Calculated properties

Q: What does LDA give for CdZn4Te3Se2 in Cm?
A: The length of lattice vector a is 7.222 Å, the b is 4.182 Å, the c lattice constant is 17.37 Å, the mass density is 5.846 g/cc, the average nearest-neighbor distance ⟨d_NN⟩ is 2.521 Å and the average distance between Te and its 4 nearest neighbours is 2.627 Å.

Q: What does PBEsol give for a (010) slab of monoclinic In5 Sn1 in C2/m (6.8 Å thick film)?
A: The extent of the slab's atomic coordinates along the surface normal is 5.120 Å and the shortest nearest-neighbor distance is 3.129 Å.

Q: What does PBE give for tetragonal Cl2 I4 K2 Re1 in I4/mmm (remark: doubtful)?
A: The directionally averaged hole effective mass (harmonic mean) is 1.724 mₑ and the largest atomic spin magnetic moment is 2.190 μB.

Task: estimate the r2SCAN result for a (010) slab of orthorhombic Fe2 O5 Sr3 in Immm (7.6 Å thick film).
Answer: magnetic moment per atom 0.70 μ_B/atom